Calculated properties

Formula	Symmetry	Case	Theory	Remark	Result
beryllium-doped 4H-SiC (P6_3mc) containing 1.3×10²¹ cm⁻³ of substitutional Be_Si (2.78% of that sublattice)	-	periodically repeated neutral dopants, h site coordinated by 4 C, r2SCAN lattice constants of the pristine host, site symmetry 3m, no SOC	LAK on r2SCAN geometries	not checked against measurements; another form is close in energy, and other methods may prefer it	dopant-induced VB edge shift (host-core reference) 0.312 eV; unfolded spectral weight of the valence band maximum 58 %; proportion of the VBM wavefunction residing on Be 4.7 %; spin splitting at the top of the valence band (E_minority − E_majority) 0.150 eV; ΔE_C on doping (host-core aligned) 0.133 eV; remaining spectral weight at the bottom of the conduction band 99 %
otherwise H-covered Ge(110)	-	reaction F* + H* → HF(g) (recombinative desorption) at two top atoms that face each other across a trough (Ge-F and Sn-H), 1.36 nm² cell	HSE06-D3(BJ)//r2SCAN+rVV10 with a ωB97M-V cluster correction	r2SCAN+rVV10 missed its lab check on barriers	activation energy 1.40 eV; E_b,rev referenced to the adsorbed products 0.09 eV; energetic span of the reaction path, desorption included (largest rise from any state to a later one) 2.16 eV
amorphous Ga-Zn oxide (Ga:Zn = 1:5)	-	Zn atom (bonded to 4 O; 3.34 Å from the defect) at an O vacancy (charge 0; the missing O was bonded to 1 Ga and 3 Zn; nearest metals Ga at 1.5 Å, Zn at 1.6 Å, Zn at 2.7 Å, Zn at 2.8 Å and Zn at 3.1 Å)	HSE06 on r2SCAN geometries	such values missed their lab check; a learned potential made the glass	⁶⁷Zn NQCC (C_Q) -17.8 MHz
monoclinic hafnium oxide	P2_1/c	Lu-Lu pair (Lu_Hf–Lu_Hf), overall spin moment 1 μB when the defect charge is +1, 0 μB when it is 0	r2SCAN	one charge would lose its carrier to a band	configuration coordinate displacement ΔQ for the +1/0 transition 2.94 amu^½ Å; max. atomic displacement, +1/0 0.31 Å